Relaxed structures from a DFT study of the step OMe* → H2C=O* + H* (earlier: OMe is adsorbed alone) on bare Mo(110)

They can include metastable forms, forms that only their symmetry keeps from distorting, and reference structures, such as a clean host or a free molecule. Many lattices were held, and may come from another functional. Learned potentials proposed many of the starting structures, and made any amorphous part.

A slab (1 C, 3 H, 64 Mo and 1 O atoms), relaxed in r2SCAN+rVV10 with the first 32 atoms held:
69
Lattice="10.8912 0 0 -3.6304 10.2683 0 0 0 20" pbc="T T F"
Mo 0.908 1.284 4.75
Mo 3.63 1.284 4.75
Mo 6.353 1.284 4.75
Mo 9.076 1.284 4.75
Mo 0 3.851 4.75
Mo 2.723 3.851 4.75
Mo 5.446 3.851 4.75
Mo 8.168 3.851 4.75
Mo -0.908 6.418 4.75
Mo 1.815 6.418 4.75
Mo 4.538 6.418 4.75
Mo 7.261 6.418 4.75
Mo -1.815 8.985 4.75
Mo 0.908 8.985 4.75
Mo 3.63 8.985 4.75
Mo 6.353 8.985 4.75
Mo 0 0 6.973
Mo 2.723 0 6.973
Mo 5.446 0 6.973
Mo 8.168 0 6.973
Mo -0.908 2.567 6.973
Mo 1.815 2.567 6.973
Mo 4.538 2.567 6.973
Mo 7.261 2.567 6.973
Mo -1.815 5.134 6.973
Mo 0.908 5.134 6.973
Mo 3.63 5.134 6.973
Mo 6.353 5.134 6.973
Mo -2.723 7.701 6.973
Mo 0 7.701 6.973
Mo 2.723 7.701 6.973
Mo 5.446 7.701 6.973
Mo 0.906 1.282 9.201
Mo 3.613 1.279 9.185
Mo 6.346 1.29 9.214
Mo 9.081 1.28 9.185
Mo -0.001 3.846 9.2
Mo 2.721 3.845 9.204
Mo 5.446 3.85 9.219
Mo 8.16 3.855 9.214
Mo -0.91 6.418 9.203
Mo 1.814 6.418 9.194
Mo 4.542 6.421 9.204
Mo 7.259 6.435 9.185
Mo -1.814 8.984 9.203
Mo 0.907 8.987 9.203
Mo 3.634 8.987 9.2
Mo 6.355 8.986 9.201
Mo 2.729 0.012 11.324
Mo 8.151 0.014 11.325
Mo 10.885 0.004 11.313
Mo 1.861 2.571 11.328
Mo 9.964 2.579 11.325
Mo -1.808 5.142 11.313
Mo 0.901 5.132 11.332
Mo 3.537 5.2 11.324
Mo -0.014 7.711 11.321
Mo 2.722 7.708 11.332
Mo 5.457 7.656 11.328
Mo 8.159 7.692 11.324
Mo 1.811 10.259 11.313
Mo 7.342 2.51 11.355
Mo 4.507 2.595 11.374
Mo 6.316 5.154 11.374
O 6.02 3.444 12.743
C 6.069 3.409 14.18
H 5.986 2.37 14.51
H 7.02 3.835 14.51
H 5.235 3.997 14.572

A slab (1 C, 3 H, 64 Mo and 1 O atoms), relaxed in rev-vdW-DF2 with the first 32 atoms held:
69
Lattice="10.8912 0 0 -3.6304 10.2683 0 0 0 20" pbc="T T F"
Mo 0.908 1.284 4.75
Mo 3.63 1.284 4.75
Mo 6.353 1.284 4.75
Mo 9.076 1.284 4.75
Mo 0 3.851 4.75
Mo 2.723 3.851 4.75
Mo 5.446 3.851 4.75
Mo 8.168 3.851 4.75
Mo -0.908 6.418 4.75
Mo 1.815 6.418 4.75
Mo 4.538 6.418 4.75
Mo 7.261 6.418 4.75
Mo -1.815 8.985 4.75
Mo 0.908 8.985 4.75
Mo 3.63 8.985 4.75
Mo 6.353 8.985 4.75
Mo 0 0 6.973
Mo 2.723 0 6.973
Mo 5.446 0 6.973
Mo 8.168 0 6.973
Mo -0.908 2.567 6.973
Mo 1.815 2.567 6.973
Mo 4.538 2.567 6.973
Mo 7.261 2.567 6.973
Mo -1.815 5.134 6.973
Mo 0.908 5.134 6.973
Mo 3.63 5.134 6.973
Mo 6.353 5.134 6.973
Mo -2.723 7.701 6.973
Mo 0 7.701 6.973
Mo 2.723 7.701 6.973
Mo 5.446 7.701 6.973
Mo 0.907 1.282 9.196
Mo 3.614 1.28 9.179
Mo 6.345 1.291 9.21
Mo 9.08 1.28 9.181
Mo -0.002 3.847 9.194
Mo 2.721 3.845 9.198
Mo 5.447 3.849 9.213
Mo 8.159 3.856 9.21
Mo -0.91 6.417 9.198
Mo 1.813 6.419 9.188
Mo 4.543 6.421 9.199
Mo 7.259 6.435 9.179
Mo -1.814 8.984 9.199
Mo 0.907 8.987 9.198
Mo 3.634 8.987 9.194
Mo 6.354 8.986 9.196
Mo 2.729 0.011 11.318
Mo 8.154 0.01 11.319
Mo 10.884 0.005 11.306
Mo 7.343 2.509 11.348
Mo 1.858 2.571 11.321
Mo 9.969 2.577 11.319
Mo -1.81 5.144 11.307
Mo 0.9 5.134 11.326
Mo 3.539 5.199 11.315
Mo -0.012 7.709 11.315
Mo 2.72 7.709 11.326
Mo 5.456 7.659 11.321
Mo 8.159 7.691 11.318
Mo 1.808 10.26 11.307
Mo 4.511 2.602 11.367
Mo 6.311 5.148 11.367
O 6.03 3.437 12.751
C 6.074 3.406 14.195
H 5.989 2.36 14.529
H 7.032 3.835 14.529
H 5.233 4 14.585

A slab (1 C, 3 H, 64 Mo and 1 O atoms), relaxed in PBEsol with the first 32 atoms held:
69
Lattice="10.8912 0 0 -3.6304 10.2683 0 0 0 20" pbc="T T F"
Mo 0.908 1.284 4.75
Mo 3.63 1.284 4.75
Mo 6.353 1.284 4.75
Mo 9.076 1.284 4.75
Mo 0 3.851 4.75
Mo 2.723 3.851 4.75
Mo 5.446 3.851 4.75
Mo 8.168 3.851 4.75
Mo -0.908 6.418 4.75
Mo 1.815 6.418 4.75
Mo 4.538 6.418 4.75
Mo 7.261 6.418 4.75
Mo -1.815 8.985 4.75
Mo 0.908 8.985 4.75
Mo 3.63 8.985 4.75
Mo 6.353 8.985 4.75
Mo 0 0 6.973
Mo 2.723 0 6.973
Mo 5.446 0 6.973
Mo 8.168 0 6.973
Mo -0.908 2.567 6.973
Mo 1.815 2.567 6.973
Mo 4.538 2.567 6.973
Mo 7.261 2.567 6.973
Mo -1.815 5.134 6.973
Mo 0.908 5.134 6.973
Mo 3.63 5.134 6.973
Mo 6.353 5.134 6.973
Mo -2.723 7.701 6.973
Mo 0 7.701 6.973
Mo 2.723 7.701 6.973
Mo 5.446 7.701 6.973
Mo 0.907 1.282 9.174
Mo 3.613 1.279 9.156
Mo 6.344 1.29 9.186
Mo 9.08 1.281 9.159
Mo -0.002 3.847 9.171
Mo 2.721 3.844 9.175
Mo 5.447 3.85 9.188
Mo 8.159 3.857 9.186
Mo -0.91 6.418 9.175
Mo 1.813 6.419 9.165
Mo 4.543 6.421 9.175
Mo 7.259 6.435 9.156
Mo -1.814 8.984 9.177
Mo 0.907 8.987 9.175
Mo 3.634 8.988 9.171
Mo 6.355 8.986 9.174
Mo 2.729 0.012 11.263
Mo 8.153 0.013 11.263
Mo 10.885 0.005 11.253
Mo 7.337 2.513 11.296
Mo 1.858 2.573 11.266
Mo 4.515 2.605 11.313
Mo 9.966 2.577 11.263
Mo -1.807 5.144 11.254
Mo 0.902 5.134 11.271
Mo 6.309 5.143 11.313
Mo 3.539 5.198 11.262
Mo -0.011 7.709 11.261
Mo 2.72 7.707 11.271
Mo 5.455 7.659 11.266
Mo 8.159 7.691 11.263
Mo 1.809 10.257 11.254
O 6.029 3.438 12.681
C 6.074 3.406 14.116
H 5.989 2.359 14.453
H 7.033 3.835 14.452
H 5.233 4 14.511

A slab (1 C, 3 H, 64 Mo and 1 O atoms), relaxed in r2SCAN+rVV10 with the first 32 atoms held:
69
Lattice="10.8912 0 0 -3.6304 10.2683 0 0 0 19" pbc="T T F"
Mo 0.908 1.284 4.75
Mo 3.63 1.284 4.75
Mo 6.353 1.284 4.75
Mo 9.076 1.284 4.75
Mo 0 3.851 4.75
Mo 2.723 3.851 4.75
Mo 5.446 3.851 4.75
Mo 8.168 3.851 4.75
Mo -0.908 6.418 4.75
Mo 1.815 6.418 4.75
Mo 4.538 6.418 4.75
Mo 7.261 6.418 4.75
Mo -1.815 8.985 4.75
Mo 0.908 8.985 4.75
Mo 3.63 8.985 4.75
Mo 6.353 8.985 4.75
Mo 0 0 6.973
Mo 2.723 0 6.973
Mo 5.446 0 6.973
Mo 8.168 0 6.973
Mo -0.908 2.567 6.973
Mo 1.815 2.567 6.973
Mo 4.538 2.567 6.973
Mo 7.261 2.567 6.973
Mo -1.815 5.134 6.973
Mo 0.908 5.134 6.973
Mo 3.63 5.134 6.973
Mo 6.353 5.134 6.973
Mo -2.723 7.701 6.973
Mo 0 7.701 6.973
Mo 2.723 7.701 6.973
Mo 5.446 7.701 6.973
Mo 0.902 1.283 9.2
Mo 3.617 1.252 9.17
Mo 6.351 1.287 9.218
Mo 9.058 1.29 9.204
Mo 0.005 3.842 9.189
Mo 2.732 3.848 9.201
Mo 5.452 3.854 9.203
Mo 8.156 3.858 9.217
Mo -0.902 6.419 9.214
Mo 1.834 6.409 9.21
Mo 4.546 6.421 9.202
Mo 7.264 6.444 9.181
Mo -1.82 8.985 9.201
Mo 0.91 8.98 9.21
Mo 3.638 8.986 9.201
Mo 6.348 8.991 9.203
Mo 5.446 -0.001 11.321
Mo 8.14 0.016 11.322
Mo 10.884 0.002 11.314
Mo 4.469 2.506 11.323
Mo 1.798 2.581 11.315
Mo 9.963 2.598 11.318
Mo 0.966 5.101 11.343
Mo -1.776 5.161 11.292
Mo -0.024 7.734 11.337
Mo 2.755 7.667 11.343
Mo 5.44 7.686 11.328
Mo 8.161 7.7 11.316
Mo -0.909 10.245 11.315
Mo 7.308 2.584 11.419
Mo 3.711 5.082 11.399
Mo 6.366 5.18 11.378
H 1.283 6.792 12.432
O 6.442 3.866 12.997
C 5.015 3.865 13.069
H 4.682 2.811 13.364
H 4.664 4.489 13.9

A slab (1 C, 3 H, 64 Mo and 1 O atoms), relaxed in rev-vdW-DF2 with the first 32 atoms held:
69
Lattice="10.8912 0 0 -3.6304 10.2683 0 0 0 19" pbc="T T F"
Mo 0.908 1.284 4.75
Mo 3.63 1.284 4.75
Mo 6.353 1.284 4.75
Mo 9.076 1.284 4.75
Mo 0 3.851 4.75
Mo 2.723 3.851 4.75
Mo 5.446 3.851 4.75
Mo 8.168 3.851 4.75
Mo -0.908 6.418 4.75
Mo 1.815 6.418 4.75
Mo 4.538 6.418 4.75
Mo 7.261 6.418 4.75
Mo -1.815 8.985 4.75
Mo 0.908 8.985 4.75
Mo 3.63 8.985 4.75
Mo 6.353 8.985 4.75
Mo 0 0 6.973
Mo 2.723 0 6.973
Mo 5.446 0 6.973
Mo 8.168 0 6.973
Mo -0.908 2.567 6.973
Mo 1.815 2.567 6.973
Mo 4.538 2.567 6.973
Mo 7.261 2.567 6.973
Mo -1.815 5.134 6.973
Mo 0.908 5.134 6.973
Mo 3.63 5.134 6.973
Mo 6.353 5.134 6.973
Mo -2.723 7.701 6.973
Mo 0 7.701 6.973
Mo 2.723 7.701 6.973
Mo 5.446 7.701 6.973
Mo 0.901 1.283 9.196
Mo 3.616 1.251 9.163
Mo 6.352 1.287 9.213
Mo 9.057 1.291 9.202
Mo 0.004 3.842 9.184
Mo 2.732 3.848 9.198
Mo 5.452 3.853 9.198
Mo 8.156 3.858 9.213
Mo -0.901 6.419 9.208
Mo 1.834 6.409 9.205
Mo 4.545 6.422 9.195
Mo 7.265 6.445 9.175
Mo -1.82 8.985 9.197
Mo 0.911 8.98 9.204
Mo 3.638 8.986 9.195
Mo 6.348 8.991 9.199
Mo 8.14 0.016 11.317
Mo 10.884 0.003 11.307
Mo 4.472 2.504 11.313
Mo 1.795 2.578 11.311
Mo 9.962 2.597 11.315
Mo 0.969 5.101 11.338
Mo -1.775 5.161 11.287
Mo -0.027 7.735 11.33
Mo 2.758 7.662 11.337
Mo 5.442 7.687 11.323
Mo 8.163 7.702 11.312
Mo -0.91 10.245 11.31
Mo 1.816 10.264 11.314
Mo 7.304 2.586 11.414
Mo 3.707 5.083 11.391
Mo 6.364 5.18 11.363
H 1.277 6.796 12.438
O 6.439 3.87 12.995
C 5.004 3.864 13.063
H 4.669 2.8 13.36
H 4.646 4.493 13.899

A slab (1 C, 3 H, 64 Mo and 1 O atoms), relaxed in PBEsol with the first 32 atoms held:
69
Lattice="10.8912 0 0 -3.6304 10.2683 0 0 0 19" pbc="T T F"
Mo 0.908 1.284 4.75
Mo 3.63 1.284 4.75
Mo 6.353 1.284 4.75
Mo 9.076 1.284 4.75
Mo 0 3.851 4.75
Mo 2.723 3.851 4.75
Mo 5.446 3.851 4.75
Mo 8.168 3.851 4.75
Mo -0.908 6.418 4.75
Mo 1.815 6.418 4.75
Mo 4.538 6.418 4.75
Mo 7.261 6.418 4.75
Mo -1.815 8.985 4.75
Mo 0.908 8.985 4.75
Mo 3.63 8.985 4.75
Mo 6.353 8.985 4.75
Mo 0 0 6.973
Mo 2.723 0 6.973
Mo 5.446 0 6.973
Mo 8.168 0 6.973
Mo -0.908 2.567 6.973
Mo 1.815 2.567 6.973
Mo 4.538 2.567 6.973
Mo 7.261 2.567 6.973
Mo -1.815 5.134 6.973
Mo 0.908 5.134 6.973
Mo 3.63 5.134 6.973
Mo 6.353 5.134 6.973
Mo -2.723 7.701 6.973
Mo 0 7.701 6.973
Mo 2.723 7.701 6.973
Mo 5.446 7.701 6.973
Mo 3.613 1.247 9.138
Mo 0.9 1.283 9.173
Mo 6.35 1.288 9.189
Mo 9.055 1.292 9.18
Mo 0.004 3.842 9.161
Mo 2.733 3.846 9.173
Mo 5.453 3.856 9.169
Mo 8.156 3.86 9.19
Mo -0.9 6.419 9.185
Mo 1.836 6.409 9.181
Mo 4.547 6.423 9.172
Mo 7.266 6.446 9.151
Mo -1.82 8.984 9.175
Mo 0.912 8.979 9.182
Mo 3.638 8.987 9.172
Mo 6.348 8.991 9.176
Mo -1.776 5.163 11.235
Mo 8.14 0.018 11.261
Mo 10.883 0.004 11.253
Mo 4.473 2.507 11.258
Mo 1.797 2.578 11.258
Mo 9.963 2.598 11.259
Mo 0.97 5.102 11.281
Mo 3.712 5.082 11.338
Mo 6.359 5.176 11.314
Mo -0.024 7.733 11.276
Mo 2.757 7.664 11.282
Mo 5.443 7.685 11.269
Mo 8.163 7.701 11.257
Mo -0.91 10.246 11.254
Mo 1.816 10.265 11.263
Mo 7.301 2.596 11.361
H 1.287 6.79 12.355
O 6.441 3.869 12.931
C 5.016 3.867 12.971
H 4.67 2.787 13.25
H 4.64 4.47 13.822
